Simulation summary

Crystal, Symmetry, Functional, ε2 at 0.5 eV excluding the intraband (Drude) term, ε2 at 0.75 eV excluding the intraband (Drude) term, ε2 at 1 eV excluding the intraband (Drude) term, ε2 at 1.25 eV excluding the intraband (Drude) term, ε2 at 1.5 eV excluding the intraband (Drude) term, ε2 at 2 eV excluding the intraband (Drude) term
CoMnTe, #216, r²SCAN, 11, 4.2, 3.5, 6.2, 8.1, 12
ordered NbW0.75Mo0.25, #47, r²SCAN, 47, 29, 25, 24, 26, 18